First-principles data

ZnMgO<sub>2</sub> [#166], (11-20) surface plane, t<sub>film</sub> = 4.6 Å
functional: rigid-ion Morse (force field)
surface energy γ: 2.01 J/m^2

ZnCd<sub>2</sub>SSe<sub>2</sub> [#119], (100) surface plane, t<sub>film</sub> = 10.5 Å
functional: PBE+D3
remark: doubtful: it includes the strain energy of another functional's geometry
surface energy γ: 0.51 J/m^2

SnMgO<sub>2</sub> [#11], (010) surface plane, t<sub>film</sub> = 7.1 Å
functional: DFT-PBEsol
surface energy γ: 0.79 J/m^2

MoNaO<sub>2</sub> [#166], (11-20) surface plane, t<sub>film</sub> = 8.5 Å
functional: WC
remark: doubtful: it includes the strain energy of another functional's geometry
surface energy γ: 1.22 J/m^2

Ga<sub>3</sub>In<sub>2</sub>As<sub>5</sub> [#44], (100) surface plane, t<sub>film</sub> = 8.4 Å
functional: rSCAN
remark: doubtful: it includes the strain energy of another functional's geometry
surface energy γ: 0.61 J/m^2

PtRu<sub>2</sub> [#71], (001) surface plane, t<sub>film</sub> = 8.3 Å
functional: r2SCAN+D3(BJ)-ATM
remark: doubtful: it includes the strain energy of another functional's geometry
surface energy γ: 3.61 J/m^2

In<sub>2</sub>PAs [#160], (11-20) surface plane, t<sub>film</sub> = 8.5 Å
functional: r2SCAN+D4
remark: doubtful: it includes the strain energy of another functional's geometry
surface energy γ: 0.71 J/m^2

TiWO5 [Pmn21], (100) surface, 3.8 Å film
functional: PET-OMAD-S (machine-learned potential)
surface energy γ: 0.49 J/m^2

Cu<sub>2</sub>Ni [#12], (110) surface plane, t<sub>film</sub> = 9.9 Å
functional: DFT-PBE
surface energy γ: 1.76 J/m^2

NbCo6Ge6 [P6/mmm], (10-11) surface, 7.5 Å film
functional: DFT (r2SCAN)
remark: doubtful: it includes the strain energy of another functional's geometry
surface energy γ: 1.65 J/m^2

C1b PtMnSb, (110) surface plane, t<sub>film</sub> = 10.9 Å
functional: DFT-PBE
remark: doubtful: it includes the strain energy of another functional's geometry
surface energy γ: 0.99 J/m^2

Ca2NBr [R-3m], (11-20) surface, 7.3 Å film
functional: PBE+D4
remark: doubtful: it includes the strain energy of another functional's geometry
surface energy γ: 0.85 J/m^2